crystal & symmetry & case & method & remark & result \\
\hline
hydroxylated rutile SnO₂(110) with 4.7 terminal OH and 4.7 bridging OH per nm² & - & reaction OH* + N2H4 → NHNH2* + H2O (surface group's replacement), surface cell area 1.29 nm² & transition-state theory on RPBE//r2SCAN+rVV10 & not checked against measurements; a spin crossing wasn't calculated; charge probably enters the slab's conduction band, so it's sensitive to the k-mesh and method; sensitive to the slab's thickness & log10 of the rate of crossing the barrier in s⁻¹ (from the gas at 1 Torr, per free site, 100 °C) -6.2; log10 of the rate of crossing the barrier in s⁻¹ (from the gas at 1 Torr, per free site, 200 °C) -4.5; log10 of the rate of crossing the barrier in s⁻¹ (from the gas at 1 Torr, per free site, 300 °C) -3.3; log10 of the rate of crossing the barrier in s⁻¹ (from the gas at 1 Torr, per free site, 400 °C) -2.4 \\
Si & - & Au_Si-Sb_Si, charge +1, spin 1/2, about Cs symmetry, nucleus: Si with 3 Si at 2.32 to 2.35 Å and 1 Au at 2.42 Å, with the most spin & DD-PBE0 on HSE06 geometries & the ground state is unsure; the isotropic part lacks core polarization & isotropic ²⁹Si hyperfine coupling a -70.2 MHz; axial ²⁹Si hyperfine coupling b (A∥ = a + 2b) -29.9 MHz \\
C_O with added F near the a-Al₂O₃/a-InGaZnO₄ interface & - & at a depth of 1.2 Å in amorphous InGaZnO₄ from interface 1 & r2SCAN & one site in one model; one charge is only metastable; includes a wider rearrangement of the stack; an unsure charge correction; its depth differs with its charge; the same calculation in HSE06 missed its lab check & transition level above valence band of amorphous InGaZnO4 (+5/+4) 4.03 eV \\
amorphous SiO₂ capped with amorphous ZrO₂ & - & O atom (bonded to 3 Zr at 2.00 to 2.39 Å; 1.6 Å from the defect's centre; 2.0 Å into the amorphous ZrO2 from the interface) at an O vacancy (charge +1; spin moment 1 μB; 2.8 Å into the amorphous ZrO2 from the interface) in a stack & PBEsol ΔSCF on HSE06 geometries & atoms' shifts narrowly missed their lab check; one small model of the interface; the mean of any spin-split line; includes a wider rearrangement of the stack; atoms move off their sites & core-level O 1s binding-energy shift (relative to the same atom without the defect) -0.26 eV \\
the aqueous cleavage of the Ge-Ge bond of Ge(OH)F2-GeH3 (a cluster model of germanium) by HF2⁻ & - & 3 further explicit waters, etchant at 1 mol/L, associative path & r2SCAN-D4/SMD//B3LYP-D4 & this method missed its lab check; B3LYP-D4 and ωB97M-V disagree, so the saddle may be misplaced; ωB97M-V's barriers for Ge and SiGe are far above those from measured etch rates & Gibbs energy barrier at 25 °C (largest rise from the reactants or any minimum reached first) 123.5 kJ/mol; log10 of the Eyring rate per bond in s⁻¹ (25 °C, 1 mol/L of etchant) -8.8 \\
amorphous In-Ga-Zn oxide (In:Ga:Zn = 2:1:2) & - & In atom (bonded to 5 O; 3.13 Å from the defect) at interstitial H (charge -1; as H on metal; nearest metals Ga at 1.6 Å, Ga at 1.9 Å, Zn at 3.1 Å, In at 3.1 Å and Ga at 3.4 Å) & HSE06 on r2SCAN geometries & such values missed their lab check, which had only other elements; a learned potential made the glass; usually not the lowest form at this charge; includes a lasting rearrangement of the glass & quadrupole coupling C_Q of ¹¹⁵In 175 MHz \\
hydroxylated monoclinic ZrO2(-111), with 2.3 terminal OH, 2.3 bridging OH and 2.3 H2O per nm² & - & reaction O-H* + MgCp2 → O-Mg(C5H5)* + CpH (first ligand exchange), 1.33 nm² cell & r2SCAN+rVV10 & - & zero-point correction to the transition-state energy (relative to the separated reactants) -0.14 eV; zero-point correction to the reaction energy (from the separated reactants to the separated products) -0.05 eV \\
GaInO₄Zn & #10 & Al_Ga-Oᵢ, ordered cations, spin moment of 1 μB in the +1 charge state and 0 μB in the 0 charge state & r2SCAN & one charge would lose its carrier to a band; such energies were too low in their lab check & vertical emission energy if radiative (electron capture at charge +1) 0.82 eV; vertical photoionization energy (hole release from charge +1) 0.97 eV \\
amorphous In-Ga-O with In:Ga = 2:1 & - & In atom (bonded to 6 O at 2.02 to 2.27 Å), undefected host, quenched structure no. 6 & HSE06 on r2SCAN geometries & such values missed their lab check, which had only other elements; a learned potential made the glass & quadrupole coupling C_Q of ¹¹⁵In -220 MHz \\
TaBr* → Ta* + Br* on Al-terminated Al₃Ta(110) with 2.9 I/nm² precoverage & - & 1.4 nm² surface supercell & RPBE//rev-vdW-DF2 & this method puts whole depositions too far uphill; an adsorbed state may be short-lived & reaction energy (each species adsorbed separately) 0.06 eV \\
gas-phase dissociation Cu(Me-amd)2⁻ (rearranged) → Cu(Me-amd) + Me-amd⁻ & - & Me-amd: N,N'-dimethylacetamidinato & ωB97M-V//ωB97X-D3(BJ) & not checked against measurements; the double hybrid and the other functionals disagree & dissociation energy at 0 K 3.00 eV \\
W & #223 & Brᵢ defect, Br₂ partial pressure of 1 bar, provided no compound precipitates & PBEsol on rescaled r2SCAN geometries & not checked against measurements & log10 of the solubility in Br atoms per host atom (100 °C) -119.6; log10 of the solubility in Br atoms per host atom (400 °C) -68.7; log10 of the solubility in Br atoms per host atom (800 °C) -45.0 \\
Zn4SeS3 & P-43m & Gd on Zn's site, an ordered alloy & G₀W₀@r2SCAN + r2SCAN relaxation energies & a charge may not be stable; the host's gap may be too narrow; the carriers may be the host's own; not converged with the cell's size; not checked against measurements; 4f levels left out & transition level above valence band (+1/-1) 3.30 eV \\
H₃PO₄ attack on a GaCl₂(H₂O)-OGa(OH)₂(H₂O) cluster representing Ga₂O₃ with Ga–O bond rupture in aqueous medium & - & plus 3 explicit H2O, etchant conc. 1 M, route beginning with attachment of the incoming group to the metal & ωB97M-V/SMD//B3LYP-D4 & this method missed its lab check; includes the metal's uptake of water; the metal may hold too few waters; forms with a further bridge, which can be much lower, were left out & Gibbs energy of the reactant complex relative to the separated reactants (25 °C) -17.6 kJ/mol; Gibbs energy of the first transition state relative to the separated reactants (Ga-O forms, 25 °C) -3.2 kJ/mol; Gibbs energy of the second transition state relative to the separated reactants (Ga-O breaks, 25 °C) 4.8 kJ/mol; Gibbs energy of the product complex relative to the separated reactants (25 °C) -25.8 kJ/mol \\
Si₂V & #180 & C40 structure, uniaxial tension along [21̄1̄0], all other stress components relaxed & RPBE & not checked against measurements & engineering tensile strain at the peak stress 17.5 % \\
additional B atom in a-Ti₃₇Al₂₇C₃₆ & - & in one cell, at the highest saddle of the easiest endless path, with nearby atoms Al 2.15, Ti 2.21, Al 2.28, Ti 2.29 Å away & r2SCAN & a learned potential made the glass & Bader charge of B -1.96 e; rough partial volume of B 5.1 Å³; largest displacement of a host atom (one of Al) 1.44 Å \\